anatase-type IrO2 was studied in optB88-vdW, where its transverse acoustic velocity v_T in polycrystalline form equals 2.686 km s⁻¹ and its elastic Debye temperature θ_D equals 389.4 K.
Within r2SCAN+D3(BJ), CuAu-ordered InGaSb2 (P-4m2) is found to have a transverse acoustic velocity v_T in polycrystalline form of 2.194 km s⁻¹ and an elastic Debye temperature θ_D of 230.2 K.
Within DFT (PBEsol), GeSi4C5 (I-4) is found to have a transverse acoustic velocity v_T in polycrystalline form of 6.840 km s⁻¹ and an elastic Debye temperature θ_D of 1020 K.
Within r2SCAN+D3(BJ), tetragonal Se2 Zr1 (I4_1/amd, No. 141) is found to have a transverse acoustic velocity v_T in polycrystalline form of 2.530 km s⁻¹ and an elastic Debye temperature θ_D of 280.8 K.